DFT results

| Compound | Symmetry | Theory | ρ [g/cm³] | Formation energy ΔEcp relative to the most competing phases [meV atom⁻¹] | Atomization energy per atom [eV per atom] | Density of states at the Fermi level [per eV per atom] | lab value |
|---|---|---|---|---|---|---|---|
| tetragonal Tl5Te3 | I4/mcm | r²SCAN+rVV10 | 9.14 | -11 | 2.73 | 0.30 | density = 9.29 g/cm³ (Cr5B3 type, X-ray density, X-ray diffraction) |